Crystal	Symmetry	Case	Functional	Remark	Result	observed
sphalerite-structure ZnO:(Na,Sc) with 25 at.% Na and 25 at.% Sc relative to all cations	-	σ = 0, single SQS configuration, Zn24Na12Sc12O48	PBEsol	not checked against measurements	lattice constant a 4.722 Å	-
zinc blende AlN with Mg on 12.5% of the cation sites and W on 4.17% of the cation sites	-	stress-free, one quasi-random Al40Mg6W2N48 cell	r2SCAN	not checked against measurements	lattice constant a 4.431 Å	-
Cd-substituted ZnS in the layered hexagonal phase, kept flat, with Cd at 33.3% cation-site occupancy	-	σ = 0, single SQS configuration, Zn32Cd16S48	PBEsol	not checked against measurements	lattice constant a 4.081 Å; unit-cell dimension along the c axis 5.719 Å	-
BaO in the rock-salt structure with Mg occupying 2 of the 16 Ba sites in the cell	-	one fully relaxed SQS supercell, Cm symmetry, a_pc ≤ b_pc ≤ c_pc	PBEsol	not checked against measurements	a 5.421 Å; cell length b 5.421 Å; length of lattice vector c 5.460 Å; volume per formula unit 40.10 Å³; max(abs(α − 90°), abs(β − 90°), abs(γ − 90°)) 0.9 °	-
Be+Zr co-substituted rocksalt AlN (cation-site fractions: 4.17% Be, 4.17% Zr)	-	σ = 0, single SQS configuration, Al44Be2Zr2N48	r2SCAN+rVV10	not checked against measurements	lattice constant a 4.068 Å	-
Li+Nb co-substituted rocksalt GaN (cation-site fractions: 4.17% Li, 4.17% Nb)	-	σ = 0, single SQS configuration, Ga44Li2Nb2N48	r2SCAN+rVV10	not checked against measurements	lattice constant a 4.227 Å	-
sphalerite-structure GaN:(Be,Sn) with 4.17 at.% Be and 4.17 at.% Sn relative to all cations	-	σ = 0, single SQS configuration, Ga44Be2Sn2N48	PBEsol	not checked against measurements	lattice constant a 4.497 Å	-
zinc blende Al0.67Sc0.33N with Ti on 8.33% of the cation sites and C on 8.33% of the anion sites	-	stress-free, one quasi-random Al28Sc16Ti4C4N44 cell	r2SCAN	not checked against measurements	lattice constant a 4.570 Å	-
Si-substituted Pca2₁ Hf0.25Zr0.75O2, 6.25% of cation sites	-	σ = 0, single SQS configuration, Zr23Hf7Si2O64	r2SCAN	not checked against measurements; a more distorted form of the stress-free polar phase is lower	lattice constant a 5.319 Å; b-axis length 5.030 Å; unit-cell dimension along the c axis 5.061 Å	-
NbN	Fm-3m	held under 8 GPa hydrostatic compression	PBEsol	in r2SCAN the structure is unstable, or nearly so, even before it's strained	a 4.347 Å	NbN (rock salt, Fm-3m) at ambient pressure: a = 4.42 Å
Be+Ge co-substituted rocksalt AlN (cation-site fractions: 8.33% Be, 8.33% Ge)	-	σ = 0, single SQS configuration, Al40Be4Ge4N48	r2SCAN	not checked against measurements	lattice constant a 4.040 Å	-
polar orthorhombic (Pca21) HfO2 with Ba on 3.12% of the cation sites and W on 3.12% of the cation sites	-	σ = 0, single SQS configuration, Hf30BaWO64	r2SCAN	not checked against measurements	lattice constant a 5.277 Å; b-axis length 5.057 Å; unit-cell dimension along the c axis 5.088 Å	-
sphalerite-structure AlN:(Mg,Ge) with 16.7 at.% Mg and 16.7 at.% Ge relative to all cations	-	σ = 0, single SQS configuration, Al32Mg8Ge8N48	LDA	not checked against measurements	lattice constant a 4.400 Å	-
rock-salt ZnO doped with 4.17 at.% Mn (cation basis)	-	σ = 0, single SQS configuration, Zn46Mn2O48	PBEsol	not checked against measurements	lattice constant a 4.270 Å	-
rock salt Al0.75Sc0.25N with P on 4.17% of the anion sites	-	σ = 0, single SQS configuration, Al36Sc12P2N46	r2SCAN	not checked against measurements	lattice constant a 4.226 Å	-
layered hexagonal ZnO, held flat, with Al substituted on 4.17% of cation sites and 2.08% of cation sites left vacant for charge compensation	-	σ = 0, single SQS configuration, Zn45Al2O48	r2SCAN	-	lattice constant a 3.409 Å; unit-cell dimension along the c axis 4.453 Å	-
Pca2₁ Hf0.5Zr0.5O2 with 6.25% Sr on cation sites, compensated by vacancies on 3.12% of O sites	-	(001) thin film under +2% biaxial strain, one quasirandom Hf15Zr15Sr2O62 supercell	r2SCAN+rVV10	not checked against measurements	lattice constant a 5.380 Å; b-axis length 5.146 Å; unit-cell dimension along the c axis 5.053 Å	-
polar orthorhombic (Pca21) Hf0.5Zr0.5O2 with Ga on 6.25% of the cation sites and P on 6.25% of the cation sites	-	σ = 0, single SQS configuration, Hf14Zr14Ga2P2O64	HSE06	not checked against measurements	lattice constant a 5.287 Å; b-axis length 5.029 Å; unit-cell dimension along the c axis 5.089 Å	-
polar orthorhombic (Pca21) Hf0.5Zr0.5O2 with Sr on 3.12% of the cation sites and Ta on 6.25% of the cation sites	-	σ = 0, single SQS configuration, Zr15Hf14Ta2SrO64	r2SCAN+rVV10	not checked against measurements	lattice constant a 5.260 Å; b-axis length 5.047 Å; unit-cell dimension along the c axis 5.073 Å	-
Ca-substituted Zn0.67Mg0.33O in the layered hexagonal phase, kept flat, with Ca at 16.7% cation-site occupancy	-	σ = 0, single SQS configuration, Zn24Mg16Ca8O48	LDA	not checked against measurements	lattice constant a 3.491 Å; unit-cell dimension along the c axis 4.352 Å	-
sphalerite-structure GaN:(Ca,Ge) with 25 at.% Ca and 25 at.% Ge relative to all cations	-	σ = 0, single SQS configuration, Ga24Ca12Ge12N48	r2SCAN+rVV10	not checked against measurements	lattice constant a 4.658 Å	-
Pca2₁ Hf0.5Zr0.5O2 with 6.25% Ba on cation sites, compensated by vacancies on 3.12% of O sites	-	(001) thin film under 0% biaxial strain, one quasirandom Hf15Zr15Ba2O62 supercell	LDA	not checked against measurements	lattice constant a 5.240 Å; b-axis length 4.992 Å; unit-cell dimension along the c axis 5.069 Å	-
perovskite BaZrO3 with 1 Mg for Zr and 2 Nb for Zr in 8 formula units	-	lowest arrangement found, stress-free, space group P4/m, pseudocubic axes a ≤ b ≤ c	LDA	not checked against measurements	a 4.105 Å; cell length b 4.105 Å; length of lattice vector c 4.112 Å; volume per formula unit 69.28 Å³; average cation–anion–cation bond angle between linked octahedra 174.2 °	-
Sr-substituted Zn0.67Mg0.33O in the layered hexagonal phase, kept flat, with Sr at 4.17% cation-site occupancy	-	σ = 0, single SQS configuration, Zn30Mg16Sr2O48	r2SCAN	not checked against measurements	lattice constant a 3.476 Å; unit-cell dimension along the c axis 4.404 Å	-